Simulation summary

When the (11-20) surface of RuCu (space group P-6m2) (7.8 Å film) is calculated with BLYP (remark: doubtful: it includes the strain energy of another functional's geometry), the specific surface energy is 1.4 J/m2.